First-principles data

HfO$_2$(001) (monoclinic, aminated, 3.8 bridging NH$_2$ + 3.8 bridging OH per nm²), O atom (in HO2; bonded to O, and to Hf of the surface) of reacted O3 (split into HO2 (with H from the slab, on Hf) and H2NO (with NH2 from the slab, with no bond to the surface)), adsorption density 0.95 nm⁻²
functional: r2SCAN ΔSCF on r2SCAN+rVV10 geometries
remark: not checked against measurements; the surface is metastable, as it has a lower form; other products may be lower
BE(O 1s) − BE(O 1s, O bonded to O in O$_3$ gas): -4.78 eV
O 1s XPS shift, initial-state part (ref. O bonded to O in O$_3$ gas): -2.01 eV
screening contribution to the O 1s binding energy shift vs. O bonded to O in gaseous O$_3$: -2.77 eV

HfSi2 (space group Cmcm), free-standing 0.83 nm thick (110) film, 14 atomic layers, both faces Si-terminated and cut 0.38 Å above the next Si layer
functional: RPBE on rescaled r2SCAN geometries
remark: this method missed its lab check on elements' work functions
WF: 4.92 eV

amorphous SiO$_2$ (densified) containing one interstitial Ir atom, net charge 0, mean of the cells
functional: DD-PBE0 on r2SCAN geometries
remark: not checked against measurements; the glass is a bond-switching model
effective migration barrier over 10 Å, measured from the lowest site: 2.09 eV

2H-MoSe$_2$ (space group P63/mmc) with V replacing 4.17% of the Mo atoms (6.7×10²⁰ cm⁻³), neutral impurities arranged periodically in the bulk layered host, at the pure host's r2SCAN+rVV10 lattice constants
functional: r2SCAN+rVV10
remark: not checked against measurements; rough, as the carriers share unlike valleys
mean normal strain (ε$_{xx}$ + ε$_{yy}$ + ε$_{zz}$)/3 on freeing the cell: -0.154 %
c-axis strain ε$_c$ for an unconstrained cell: -0.764 %
lattice strain ε$_{⊥c}$ for an unconstrained cell: 0.151 %
linear lattice dilation per unit dopant density: -2.28 Å3
theoretical strain-only band gap change ΔE$_g$ on doping: -0.041 eV

isolated slab with 8 metal-atom layers built from bulk ferroelectric Pca21 Hf$_{0.5}$Zr$_{0.5}$O$_2$ in the (011) orientation, polar c axis, alternating Hf and Zr planes, under -3% biaxial strain, clean surfaces
functional: one-shot HSE06 on r2SCAN+rVV10 orbitals and geometries
remark: not checked against measurements; it may have no barrier to the lower form; only metastable; the k-mesh can miss a band edge
ionisation energy of the positively polarised face: 5.82 eV
ionization energy (IE) at the face with negative polarization charge: 7.27 eV
electron affinity (positive polarization face): 2.77 eV
electron affinity (negative polarization face): 4.22 eV
theoretical electronic band gap (counting any surface states): 3.05 eV

wurtzite zinc monoxide, vacancy–Ag complex ($\mathrm{Vac_{O}}$–$\mathrm{Ag_{Zn}}$), charge 0, spin 1/2, about Cs symmetry, nucleus: Ag with 3 O at 2.33 to 2.34 Å, part of the defect and with the most spin
functional: r2SCAN on HSE06 geometries
remark: this charge is never the stable one
atomic spin population (Voronoi partitioning): 0.172 electrons

clean Ge(111)-2×2 with adatoms, reaction SnH4(g) → SnH3* + H* (dissociative adsorption; SnH3 goes to the Ge rest atom and H to the Ge adatom) at an adatom and the nearest rest atom (bare Ge and bare Ge), 1.66 nm² cell
functional: RPBE//r2SCAN+rVV10
remark: r2SCAN+rVV10 missed its lab check on barriers; a barrierless path may exist; a lower path may exist
barrier height referenced to the adsorbed state: 0.59 eV
ΔE$_{TS}$ with reactants at infinite separation as reference: 0.75 eV
reverse barrier height E$_b$,rev: 1.31 eV
energetic span δE, max(E$_j$ − E$_i$) with state j after state i: 0.75 eV

Ga-Zn-O in the amorphous phase (Ga:Zn at. ratio 2:1), O atom (bonded to 2 Ga and 2 Zn; 3.57 Å from the defect) at an O vacancy (charge +2; the missing O was bonded to 2 Ga and 2 Zn; nearest metals Ga at 2.1 Å, Ga at 2.3 Å, Zn at 2.4 Å, Zn at 2.7 Å and Ga at 3.6 Å)
functional: r2SCAN
remark: not checked against measurements; a learned potential made the glass; without the cell's charged background, about 0.2 eV higher per unit of positive charge; with the core hole its sign may differ
O 1s binding energy shift in the initial-state approximation, relative to the O mean in the pristine film: 0.28 eV
O 1s binding energy shift without final-state effects, relative to the same atom in the absence of the defect: 0.22 eV

S on O's site near the interface of amorphous Al2O3 on monolayer MoS2, 6.6 Å into the amorphous Al2O3 from interface 1, at a site bonded to 3 Al
functional: TASK
remark: one site in one model; a metastable level in HSE06; includes a wider rearrangement of the stack; the same calculation in HSE06 missed its lab check
trap energy above the valence band of 1L MoS$_2$, +2/+1 transition: 1.69 eV

sulfur diffusion along the CSL heterointerface of Cu(111) and O-terminated low-quartz SiO$_2$(0001), 4:1 supercell match, relative rotation 0°, with the strain (2.8% and 2.8%) applied to SiO$_2$
functional: r2SCAN
remark: this method missed its lab check; an idealized interface
activation energy for diffusion along [-101] (including any defect formation energy): 1.13 eV
activation energy for diffusion along [1-21] (including any defect formation energy): 1.13 eV

P segregated to the coincidence interface between Ru(0001) and N-terminated TaN(0001) in the WC structure, one solute atom per 1.01 nm², with TaN strained 2.2% and 2.2% to fit a 16:13 surface-cell match at 13.9° rotation
functional: PBEsol
remark: not checked against measurements; an idealized interface, with no sites tried inside the TaN
solute binding energy at the most stable site relative to a substitutional site in bulk Ru, negative if bound: -0.78 eV

In3AlAs4 (space group P-43m), Ca on Al's site, an ordered alloy, with the pure elements as reservoirs
functional: r2SCAN+rVV10 with HSE06 band edges
remark: not converged with the cell's size; not checked against measurements
formation energy for E$_F$ in the middle of the band gap: 0.12 eV
thermodynamically stable charge state at E$_F$ = E$_{VBM}$ + E$_g$/2: -1 e

In-Ga-Zn oxide (amorphous, 4:1:1 metal atomic ratio), O atom (bonded to 4 In at 2.12 to 2.26 Å), quenched sample no. 5, free of defects
functional: r2SCAN with semicore states
remark: such values missed their lab check; a learned potential made the glass
¹⁷O quadrupolar coupling constant C_Q: 2.33 MHz

reaction Ru(CH2CHCH2)2(cod)* → Ru(CH2CHCH2)(CH2CHCH)(cod)* + H* on Ru(0001) precovered with 7.5 CO per nm², 1.59 nm² cell, cod: 1,5-cyclooctadiene
functional: optB88-vdW//rev-vdW-DF2
remark: the same calculation in rev-vdW-DF2 missed its lab check on clean surfaces' barriers
activation energy from the adsorbed reactant: 0.76 eV

aqueous conversion of [Co(C9H6NO)(H2O)4]⁺ (octahedral, quartet, ligand bound by 1 phenolic O and 1 ring N) to [Co(C9H6NO)(H2O)3]⁺ (trigonal bipyramidal, quartet, ligand bound by 1 phenolic O and 1 ring N), balanced by liquid water; ligand, in any protonation state: 8-hydroxyquinolinate
functional: LC-ωPBE-D3(BJ)/SMD//B3LYP-D4 with no outer waters
remark: not checked against measurements
standard Gibbs energy change at 25 °C: 6.9 kJ mol⁻¹

In-Ga-O in the amorphous phase (In:Ga at. ratio 2:1), Ga atom (bonded to 4 O; 3.23 Å from the defect) at an O vacancy with one H 2.6 Å away (charge -1; as H on metal; the missing O was bonded to 2 In and 1 Ga; the metals nearest to the vacant site are In at 1.4 Å, In at 1.9 Å, Ga at 2.2 Å, In at 3.4 Å and In at 3.4 Å)
functional: r2SCAN
remark: such values missed their lab check; a learned potential made the glass; metals trap two of the electrons, and in HSE06 such forms are almost never as stable as charge +1
⁷¹Ga quadrupolar coupling constant C_Q: 22.2 MHz
η$_Q$: 0.54

In-Ga-Zn oxide (amorphous, 3:1:1 metal atomic ratio), O atom (of a hydroxyl; neighbours Zn at 2.02 Å (which has 4 O), In at 2.19 Å (6 O), In at 2.35 Å (6 O); H at 0.990 Å; 0.99 Å from the defect) at interstitial H (charge +1; as a hydroxyl; nearest metals Zn at 2.3 Å, In at 2.6 Å, In at 2.6 Å, In at 2.6 Å and In at 3.0 Å), 1 eV smearing, energy calibration from the experimental ZnO peak position
functional: LAK with a full core hole on r2SCAN geometries
remark: not checked against measurements; a learned potential made the glass; the structure isn't a minimum in HSE06; includes a lasting rearrangement of the glass
height of the only peak in the O K-edge absorption cross-section: 1.30 Mb

copper dialuminide (space group I4/mcm, #140), substrate-free layer, 0.75 nm thick, parallel to the (101) plane, 12-atomic-layer slab, both surfaces Al-terminated, unrelaxed spacing of 0.34 Å to the subsurface Cu layer, ordered O adlayer (4.3 atoms/nm²) on the top surface, T = 300 K, transport along [010]
functional: RPBE on rescaled r2SCAN geometries
remark: not checked against measurements
ballistic Landauer conductance per width: 4.42 G₀/nm
ballistic conductance per unit cross-sectional area: 0.448 ×10¹⁵ S/m²
(G$_{bal}$/A)/(G$_{bal}$/A)_bulk: 0.475
ratio of electrical conductivity to that of the bulk for a common constant relaxation time: 0.273
G$_{bal}$/G$_{bal}$,clean along the same crystal direction: 0.675

AlClF$_2$ on the Al-terminated (10-11) surface of Ni$_2$Al$_3$
functional: RPBE//rev-vdW-DF2
remark: the same calculation in rev-vdW-DF2 missed its lab check on binding energies
harmonic ΔG$_{ads}$ at 200 °C, 10 Pa: -0.70 eV
harmonic ΔG$_{ads}$ at 300 °C, 10 Pa: -0.44 eV
harmonic ΔG$_{ads}$ at 400 °C, 10 Pa: -0.18 eV

O$_3$ on chlorinated α-phase Al$_2$O$_3$(0001), terminal Cl density 5.1 nm⁻², bridging OH density 5.1 nm⁻², molecularly adsorbed at 0.73 per nm²
functional: RPBE-D3//r2SCAN+rVV10
remark: not checked against measurements
adsorption energy (negative if bound): -0.20 eV

acid dissociation [Zr(C$_2$O$_4$)$_2$(H$_2$O)$_4$] ⇌ [Zr(C$_2$O$_4$)$_2$(OH)(H$_2$O)$_3$]⁻ + H⁺ in water, ligand, in any protonation state: oxalate
functional: ωB97M-V/SMD//B3LYP-D4 with 12 explicit outer waters
remark: this method missed its lab check; the method's mean absolute error on like measurements is 1.6 log units
pK_a at 25 °C: 4.9
Δ$_r$G° at 25 °C: 27.8 kJ mol⁻¹

amorphous In-Ga-Zn oxide (In:Ga:Zn = 1:4:1), O atom (bonded to 1 In, 1 Ga and 1 Zn at 1.87 to 2.07 Å), defect-free, quenched sample 6
functional: LAK on r2SCAN geometries
remark: such values missed their lab check; a learned potential made the glass
¹⁷O quadrupolar coupling constant C_Q: 3.40 MHz

amorphous HfO$_2$ with one added Mn atom, E$_F$ halfway between the valence and conduction band edges
functional: PBEsol on r2SCAN geometries
remark: not checked against measurements; a learned potential made the glass; this method may prefer other sites
lowest-energy charge state: 2 e

NH$_3$* → NH$_2$* + H* on acac-precovered Rh(211) (1.7 acac/nm²), 1.78 nm² cell, acac: acetylacetonate
functional: r2SCAN+rVV10//rev-vdW-DF2
remark: not checked against measurements; the slab's lower magnetic state isn't used
reaction energy with each species adsorbed separately: -0.20 eV

Ga-Zn-O in the amorphous phase (Ga:Zn at. ratio 1:1), Ga atom (bonded to 5 O at 1.90 to 2.05 Å), quenched sample no. 4, free of defects
functional: LAK on r2SCAN geometries
remark: such values missed their lab check; a learned potential made the glass
⁷¹Ga quadrupolar coupling constant C_Q: 9.8 MHz

the gas-phase ion-pair formation e⁻ + As(NH2)(NHtBu)2 → As(NH2)(NHtBu)⁻ + NHtBu⁺ (rearranged) + e⁻
functional: PBE0-D3(BJ)//ωB97X-D3(BJ)
remark: not checked against measurements
thermochemical threshold at 0 K: 6.93 eV

cleavage of the Si–Si bond in the Si cluster model Si(OH)$_3$-SiH$_2$SiH$_3$ by HF in water, associative attack at 1 molar etchant, with 3 more water molecules included explicitly
functional: PBE0-D3(BJ)/SMD//B3LYP-D4
remark: this method missed its lab check
relative Gibbs energy of the post-reaction complex (25 °C, separated reactants as zero): -87.9 kJ mol⁻¹

reduced-density amorphous InGaZnO$_4$ (ρ = 5.24 g cm⁻³), H that isn't a hydroxyl's at an O vacancy holding one H (charge 0; with one electron trapped on metals)
functional: LAK on r2SCAN geometries
remark: not checked against measurements; a learned potential made the glass; such forms are almost never the stable ones; some sites may ionize in a larger cell; some sites aren't minima in HSE06; some sites have a separate and much higher structure than the next lower charge's
isotropic ¹H hyperfine coupling, mean over the 6 sites where it's bonded to 1 Ga and 1 Zn: 19 MHz
isotropic ¹H hyperfine coupling, mean over the 9 sites where it's bonded to 1 In and 1 Zn: 88 MHz
Fermi contact term for ¹H, mean over the 5 sites bonded to 2 Zn: 75 MHz

InGaZnO4 (R3m) with B on 11.1% of the Ga sites (1.4×10²¹ cm⁻³), crystal with Ga and Zn in separate layers, periodic array of neutral dopants, at the undoped r2SCAN lattice, site symmetry m
functional: r2SCAN
remark: not checked against measurements; another form is close in energy, and other methods may prefer it
mean normal strain (ε$_{xx}$ + ε$_{yy}$ + ε$_{zz}$)/3 on freeing the cell: -0.482 %
c-axis strain ε$_c$ for an unconstrained cell: -0.004 %
lattice strain ε$_{⊥c}$ for an unconstrained cell: -0.721 %
linear lattice dilation per unit dopant density: -3.54 Å3
theoretical strain-only band gap change ΔE$_g$ on doping: 0.044 eV

F⁻-mediated splitting of SiF$_3$-OSi(OH)$_3$ (SiO$_2$ model cluster) at its Si–O bond under aqueous conditions, 1 additional explicit water molecule(s), etchant 1 mol/L, associative pathway
functional: r2SCAN-D4/SMD//B3LYP-D4
remark: this method missed its lab check; with so few waters the barrier may be far off
ΔG‡ at 25 °C (maximum rise in G from the reactants or any prior minimum): 64.3 kJ mol⁻¹
log10 of the per-bond transition state theory rate in s⁻¹ at 25 °C in 1 M etchant: 1.5

regular Hf-O bond near the interface of HfO$_2$-covered InAs(001) (In-terminated), 3.2 Å into the amorphous HfO2 from interface 1, the upper cation-terminated (001) face of InAs against HfO2, total charge 0, reaction: among the atoms of Hf-O + H2, a step that breaks In-O, In-O, O-Hf, O-Hf, Hf-O and H-H and forms In-O, In-H, O-Hf, O-H, O-Hf, Hf-O and Hf-O
functional: r2SCAN + transition-state theory with a kT/h prefactor
remark: one path at one site in one model; a more direct path may be much lower; not checked against measurements
order of magnitude, log10(k/s⁻¹), of the forward rate with zero-point vibrational energy correction at 125 °C: 3.5
order of magnitude, log10(k/s⁻¹), of the forward rate with zero-point vibrational energy correction at 400 °C: 7.6
log10 of the ZPE-corrected reverse rate constant in s⁻¹ at 125 °C: 8.5
log10 of the ZPE-corrected reverse rate constant in s⁻¹ at 400 °C: 10.5

second intermediate in the aqueous cleavage of the Si-C bond of SiF3-CH2SiH3 (a cluster model of SiC or SiCO) by water (helped by ethylenediamine), 3 further explicit waters, etchant at 1 mol/L, associative path; at this point: adduct
functional: B3LYP-D4/C-PCM
interatomic distance r(Si-C) for the bond to the departing group: 1.942 Å